1. Ru(0001) (clean surface), surface Ru atom (bonded to 9 Ru, and to O of the adsorbate; level with the adsorbate-free surface's top heavy atom) beside intact adsorbed BuOH, 0.99 nm⁻² coverage: r2SCAN on r2SCAN+rVV10 geometries ground-state q_Bader(Ru) 0.11 e, Bader atomic charge q(Ru) in the core-hole final state, hole charge counted -0.17 e